Simulation summary

[DFT-HSE06] V₂Ni₃ in Cmcm (remark: doubtful: it includes the strain energy of another functional's geometry): formation energy = -0.18 eV per atom